Computed values

ZrTe in P4/nmm, #129, -1.2% (001) biaxial strain / LDA / energy relative to the unstrained cell: 4.708 meV/atom / mean in-plane stress, positive in tension: -2.763 GPa
zinc-blende AlN, -0.75% axial strain in the [111] direction / PET-OMat-S (machine-learned potential) / energy relative to the unstrained cell: 0.795 meV/atom / uniaxial stress, positive in tension: -3.123 GPa
BeO in P42/mnm, +3% biaxial strain in the (110) plane / GGA-PBEsol / energy relative to the unstrained cell: 18.14 meV/atom / mean in-plane stress, positive in tension: 13.04 GPa
Ag$_2$GeS$_2$Te in Cmc2$_1$, #36, [010]–[001] shear strain: +3% / PET-MAD-S 1.6 (machine-learned potential) / energy relative to the unstrained cell: 0.904 meV/atom / shear stress: 0.344 GPa
AlIn$_3$As$_4$ in P3m1, #156, +0.75% (0001) biaxial strain / LDA / energy relative to the unstrained cell: 1.196 meV/atom / mean in-plane stress, positive in tension: 0.987 GPa
SnZrTiS$_6$ in Cm, #8, biaxially strained by +1.6% in the (001) plane, cell otherwise fixed / MACE-MPA-0+D3(BJ) (machine-learned potential) / energy relative to the unstrained cell: 4.118 meV/atom / mean in-plane stress, positive in tension: 1.868 GPa
CoNbSi in F-43m, #216, +1.5% axial strain in the [111] direction / r²SCAN / energy relative to the unstrained cell: 2.798 meV/atom / uniaxial stress, positive in tension: 4.275 GPa
NbZrSb in I4/mmm, #139, -1% (100) biaxial strain / PET-MAD-S 1.6 (machine-learned potential) / energy relative to the unstrained cell: 1.108 meV/atom / mean in-plane stress, positive in tension: -0.751 GPa